Calculated properties

With r²SCAN, we obtain for K$_2$C$_2$O$_5$ (No. 4) a formation energy per atom of -1.75 eV per atom. With r²SCAN, we obtain for Sr(ClO4)2 (Fddd) a formation energy per atom of -0.70 eV per atom. Measurements on Sr(ClO4)2 (phase not stated) find a formation enthalpy of -772.8 kJ/mol (298 K). With optB86b-vdW, we obtain for RbSbSe3 (P-1) a formation energy per atom of -0.51 eV per atom. With r²SCAN, we obtain for Ni$_3$Sn$_2$ (No. 62) a formation energy per atom of -0.21 eV per atom. When Ni3Sn2 (phase not stated) is measured, the formation enthalpy is -155 kJ/mol, or -0.321 eV/atom (293 K). With r²SCAN+rVV10, we obtain for RbLiCl$_2$ (No. 140) a formation energy per atom of -2.17 eV per atom. With HSEsol, we obtain for Li2AuAs (C2/c) a formation energy per atom of -0.61 eV per atom. With r²SCAN+rVV10, we obtain for BiRhTe (No. 198) a formation energy per atom of -0.44 eV per atom. Calculations on NaAgF$_6$ (No. 148) with r²SCAN yield a formation energy per atom of -1.44 eV per atom.